Crystal	Symmetry	System	Theory	Remark	Result
BaPtIn3	P4/nmm	(100) surface, 9.6 Å film	DFT-PBEsol	-	electronic density of states near the Fermi level (within about 0.2 eV) 0.627 states/eV per atom
Au14GeMn	No. 38	neutral gold self-interstitial (Au_i), 32-atom cell, μi = μi(pure element)	vdW-DF-C09	doubtful: it includes the strain energy of another functional's geometry	E_form 2.24 eV
Se4SnTa	No. 12	-	r2SCAN+D3(BJ)	doubtful: the average over energy may be far from the value at the Fermi level itself, and can even change the other way	electronic density of states near the Fermi level (within about 0.4 eV) 0.312 states/eV per atom
baryte (barium sulfate)	-	(001) slab, 7.1 Å thick layer	vdW-DF3-opt2	-	conduction band minimum below the vacuum level 1.96 eV
BrI5Zr2	No. 38	-	rev-vdW-DF2	-	volume per atom 36.7 Å³ per atom
LaPtNiAl	R3m	neutral Ni-on-Pt antisite, 32-atom cell	DFT-r2SCAN	-	mean radial shift ⟨Δr⟩ of the defect's first neighbours (negative if inward) -0.052 Å; maximum change in position of a host atom 0.074 Å
4Hb-tantalum disulfide	No. 194	tantalum-site gadolinium (Gd_Ta) (site 2 of 2), 6.25% Gd doping	HSE06+D3(BJ)	doubtful: the cells may be in different spin or electronic states, so their differences needn't come from the stated change	electronic density of states near the Fermi level (within about 0.4 eV) 0.310 states/eV per atom; spin polarization P close to the Fermi level 12.05 %; net spin magnetization integrated over the cell 5.835 μ_B
wolframite InTaO4	P2/c	P substituting for O (next to 1 In and 2 Ta), 3.12% P	DFT-HSE06	-	calculated maximum bandgap in the neighbourhood of the Fermi energy 2.057 eV; calculated highest occupied to lowest unoccupied eigenvalue gap 2.057 eV; net spin magnetization integrated over the cell 1 μ_B; maximum local spin moment 0.452 μ_B
MnRh3Sc2	No. 65	(010) slab, 6.6 Å thick layer	DFT-HSE06	-	magnetization M 0.80 μ_B/atom
Ir3P8Rh	No. 1	-	DFT-HSE06	-	strong-absorption onset (α = 10 μm⁻¹) 2.321 eV; reflectance at 589 nm 38.54 %; n(589 nm) 4.263; imaginary part of the refractive index at 589 nm 0.216; n(193 nm) 2.430; imaginary part of the refractive index at 193 nm 2.605
Ca2MnO7V	No. 8	neutral vacant oxygen site (Va_O) (site 3 of 5), 33-atom cell, μi = μi(pure element)	optB88-vdW	doubtful: it includes the strain energy of another functional's geometry	E_form 2.87 eV
C2MoSc	No. 194	(11-20) slab, 6.2 Å thick layer	DFT-r2SCAN	-	vacuum work function 3.67 eV